HfSiC₂(11-20) slab (R3m), 5.0 Å thick layer
functional: LDA
remark: doubtful: it includes the strain energy of another functional's geometry
specific surface energy: 2.1 J/m^2